Computed values

r2SCAN on HSE06 geometries predicts that the iron interstitial (Feᵢ) in 4H-CSi (4H polytype, charge 0, spin 1, about C3v symmetry, nucleus: Si with 4 C at 1.84 to 1.88 Å, 3.67 Å from the atom with the most spin) has a net spin within the atom's Voronoi cell of 0.016 electrons. HSE06 predicts that C on Si's site next to a vacancy of Si in diamond cubic Si (space group Fd-3m) (charge -1, spin 1/2, about Cs symmetry, nucleus: Si with 4 Si at 2.36 Å, 3.8 Å from the atom with the most spin) has a net spin within the atom's Voronoi cell of 0.037 electrons, an integrated s spin density inside the atomic PAW sphere of 0.003 electrons, a site-projected net spin of p character (PAW sphere) of 0.013 electrons and an integrated d spin density inside the atomic PAW sphere of 0.001 electrons. HSE06 predicts that N on O's site next to P on Si's site in α-quartz SiO2 (space group P3221) (charge -1, spin 1/2, about C1 symmetry, nucleus: Si with 4 O at 1.60 to 1.63 Å, 2.98 Å from the atom with the most spin) (remark: this charge is never the stable one) has a net spin within the atom's Voronoi cell of 0.002 electrons, an integrated s spin density inside the atomic PAW sphere of -0.001 electrons, a site-projected net spin of p character (PAW sphere) of -0.002 electrons and an integrated d spin density inside the atomic PAW sphere of 0.001 electrons. DD-PBE0 on HSE06 geometries gives an yttrium-on-hafnium substitution (YHf) in monoclinic HfO₂ (charge 0, spin 1/2, about C1 symmetry, nucleus: Hf with 7 O at 2.05 to 2.25 Å, 3.52 Å from the atom with the most spin) (remark: a lower, rearranged state exists) a net spin within the atom's Voronoi cell of -0.002 electrons. r2SCAN on HSE06 geometries gives a pair made of a titanium-on-silicon substitution and a vacant nitrogen site (TiSi–VN) in beta-N₄Si₃ (space group No. 176) (charge 0, spin 1/2, on the N site with 3 Si at a mean 1.73 Å, about Cs symmetry, nucleus: Si with 4 N at 1.70 to 1.75 Å, 2.96 Å from the atom with the most spin, mean of 2 alike) a net spin within the atom's Voronoi cell of 0.003 electrons.